DFT results

HSE run on zinc blende silicon carbide, Zn_Si, 3C polytype, charge 0, spin 1, about C3v symmetry, nucleus: C with 3 Si at 1.85 to 1.87 Å and 1 Zn at 2.09 Å, with the most spin, mean of 3 alike finished: smallest-magnitude principal value of the ¹³C hyperfine tensor = 1.47 MHz, intermediate-magnitude principal value of the ¹³C hyperfine tensor = 4.14 MHz, largest-magnitude principal value of the ¹³C hyperfine tensor = 57.9 MHz, core spin-polarisation contribution to the ¹³C Fermi contact term = -22.5 MHz
harmonic transition-state theory on rev-vdW-DF2 run on Pt(CH2CHCH2)2* → Pt(CH2CHCH2)(CH2CHCH)* + H* elementary reaction on Si-terminated PtSi ((011) facet, axes b < a < c) with an Si precoverage of 15.8 per nm², lateral cell area: 1.58 nm² (remark: this method missed its lab check on clean surfaces' barriers; the surface itself rearranges; the layer rearranges into a higher form than its reference, and a lower one may exist; the search may have missed a lower arrangement of the layer; may be too fast, as any rise to the separated fragments isn't counted) finished: base-10 logarithm of the forward reaction rate constant in s⁻¹ at 200 °C = -1.2, base-10 logarithm of the forward reaction rate constant in s⁻¹ at 300 °C = 1.2, base-10 logarithm of the forward reaction rate constant in s⁻¹ at 400 °C = 3.0, common logarithm of the reaction probability per molecule striking the surface from the gas at 300 °C = 0.0
r²SCAN run on glassy InGaZnO4, O vacancy holding one H (charge 0; as H on metal; the missing O was bonded to 1 In, 1 Ga and 2 Zn; nearest metals Zn at 2.0 Å, Zn at 2.0 Å, Ga at 2.5 Å, In at 2.6 Å and Ga at 3.3 Å) (remark: not checked against measurements; a learned potential made the glass; this form is never the stable one in HSE06) finished: standard deviation of the full EPR spectrum due to In, Ga and H hyperfine splittings = 327.5 mT, second-moment width √M_2 of the full In, Ga and H ESR hyperfine envelope omitting the nucleus with the largest share of M_2 = 19.5 mT, effective fraction of the ~170-atom cell over which the spin is delocalised (participation ratio) = 0.049
PBEsol on HSE06 geometries run on gallium(III) arsenide (GaAs), Mg_Ga-v_As, charge +1, spin 1/2, about C3v symmetry, nucleus: Ga with 4 As at 2.45 to 2.46 Å, 7.8 Å from the atom with the most spin, mean of 6 alike (remark: this charge is never the stable one; not fully relaxed; rough, as it's sensitive to the k-mesh; the isotropic part lacks core polarization) finished: ⁶⁹Ga isotropic hyperfine coupling = 15.2 MHz, axial hyperfine coupling constant b of ⁶⁹Ga (with A∥ = a + 2b) = 0.46 MHz